formula; case; theory; electron affinity [eV]
Ge2PBr; sheet, +2.4% uniaxial strain along a shortest lattice vector; SCAN; 4.67
aluminum monoselenide; two-dimensional crystal, +1.5% uniaxial strain along the shortest lattice vector, other dimensions fixed; DFT (PBEsol); 3.61